- Pd5Sn [C2/m], +3% biaxial strain in the (010) plane, other dimensions held: AM05 density of states within about 0.2 eV of the Fermi energy 0.805 states/eV per atom
- Sc-Ru-Ni compound Sc$_{2}$RuNi [#123]: HSE06 volume 16.0 A^3/atom
- Sc$_{3}$InGaN$_{5}$ (scandium indium gallium nitride) [#44]: r²SCAN+SOC formation energy per atom -1.29 eV/atom
- Mn8CN [Fm-3m]: HSE06 magnetic moment 3.18 μ_B/atom
- Sr$_{2}$SeTe [#166]: PBEsol volume 32.8 A^3/atom
- rhombohedral bismuth ferrite, -2% (0001) biaxial strain: LAK largest single-site spin moment (m$_{max}$) 4.011 Bohr magnetons [expt.: unstrained BiFeO3 (R3c): ordered moment = 3.8 μB (for Fe, approximate)]
- RbK2LaBr6 [R3]: MS0 formation energy per atom -2.09 eV/atom
- NSe2O [P-1], at 2 GPa: HSE06+D3(BJ) computed direct band gap 1.843 eV
- KLu2FeS6 [R-3]: HSE06 formation energy per atom -1.18 eV/atom
- BaCoAsO$_{6}$ [#149], lattice fixed to that of BaRhAsO$_{6}$: PBEsol+DMFT largest persistent d-electron local moment in the paramagnet 1.946 Bohr magnetons, largest instantaneous d-shell magnetic moment 2.316 Bohr magnetons
- Hf-Ni compound Hf$_{5}$Ni$_{3}$ [#123]: PET-OMat-S (machine-learned potential) C$_{44}$ 50.44 GPa, Poisson's ratio (Hill) 0.349, polycrystalline longitudinal elastic wave velocity v$_{l}$ 3.850 km/s, transverse sound velocity v$_{t}$ of the polycrystalline aggregate 1.855 km/s, Θ$_{D}$ (elastic) 239.0 K
- Y$_{3}$InO (yttrium indium oxide) [#221]: r2SCAN (remark: without LO-TO splitting) highest Γ-point phonon frequency 386 1/cm